[r2SCAN meta-GGA] RhScLa2O6 (P21/c, no. 14): static ε_r = 23
[r²SCAN and r²SCAN+rVV10] InYTeS (R3m, no. 160): static ε_r = 22